Calculated properties

In$_{2}$La$_{3}$Zn (P-3m1) by r2SCAN meta-GGA → enthalpy of formation -0.53 eV/atom